beta-Si3N4 in P63/m, pair made of a P atom occupying a Si lattice site and a H interstitial, N↑ − N↓ equivalent to 0 μB at q = 0 and 1 μB at q = -1 / DFT-r2SCAN (remark: it has rearranged away from the named sites; one charge is never the lowest (negative U); such barriers missed their lab check, and real ones can be far lower) / classical barrier to hole trapping by the defect in charge state -1, from configuration-coordinate curves 1.08 eV
m-HfO2, Mo interstitial, total magnetization (μB): 1 for q = +3, 2 for q = +2, metastable minimum for q = +3 / DFT-HSE06 (remark: the host also self-traps holes; such barriers missed their lab check, and real ones can be far lower) / classical barrier to hole trapping by the defect in charge state +2, from configuration-coordinate curves 0.74 eV / Marcus barrier height for hole trapping at the defect with charge +2 0.70 eV
c-Si, Te–vacancy pair, N↑ − N↓ equivalent to 2 μB at q = 0 and 1 μB at q = -1 / HISS (remark: the spin is unsure; such barriers missed their lab check, and real ones can be far lower) / classical electron trapping barrier from configuration-coordinate potential energy curves, defect charge 0 before capture 0.00 eV / Marcus barrier height for electron trapping at the defect with charge 0 0.00 eV / Marcus barrier height for hole trapping at the defect with charge -1 1.52 eV
4H-SiC, C self-interstitial, total magnetization (μB): 2 for q = 0, 1 for q = -1, metastable minimum for q = -1 / DD-r2SCAN (remark: the spin is unsure; such barriers missed their lab check, and real ones can be far lower) / classical electron trapping barrier from configuration-coordinate potential energy curves, defect charge 0 before capture 0.02 eV / Marcus barrier height for electron trapping at the defect with charge 0 0.01 eV
InGaZnO4 in P2/m, Li on Zn's site next to a vacancy of In, with its cations ordered, on the In site with 6 O neighbours at a mean 2.19 Å, net spin 1 μB at charge -1 and 2 μB at charge -2, in a metastable form at charge -1 / DFT-HSE06 (remark: may be a broken-symmetry spin state; one charge is never the lowest (negative U); such barriers missed their lab check, and real ones can be far lower) / classical electron trapping barrier from configuration-coordinate potential energy curves, defect charge -1 before capture 0.36 eV
zinc-blende GaP in F-43m, W on Ga's site, net spin 1 μB at charge 0 and 0 μB at charge -1 / DFT-r2SCAN (remark: such barriers missed their lab check, and real ones can be far lower) / classical electron trapping barrier from configuration-coordinate potential energy curves, defect charge 0 before capture 1.06 eV / Marcus barrier height for electron trapping at the defect with charge 0 1.04 eV
α-quartz SiO2 in P3221, Os atom occupying a Si lattice site, total magnetization (μB): 0 for q = 0, 1 for q = -1, metastable minimum for q = -1 / HISS (remark: the spin is unsure; a lower electronic state was found; the carrier changes its orbital on the way; a real capture probably passes through an excited state; from an extrapolated curve; such barriers missed their lab check, and real ones can be far lower) / classical electron trapping barrier from configuration-coordinate potential energy curves, defect charge 0 before capture 0.16 eV / classical barrier to hole trapping by the defect in charge state -1, from configuration-coordinate curves 2.42 eV
wurtzite GaN in P63mc, Ga on N's site, net spin 2 μB at charge 0 and 1 μB at charge -1 / DD-r2SCAN (remark: from an extrapolated curve; such barriers missed their lab check, and real ones can be far lower) / classical electron trapping barrier from configuration-coordinate potential energy curves, defect charge 0 before capture 0.04 eV
corundum (Al2O3), Fe atom occupying an Al lattice site, N↑ − N↓ equivalent to 4 μB at q = -1 and 3 μB at q = -2 / HISS (remark: such barriers missed their lab check, and real ones can be far lower) / classical electron trapping barrier from configuration-coordinate potential energy curves, defect charge -1 before capture 0.00 eV / Marcus barrier height for electron trapping at the defect with charge -1 0.00 eV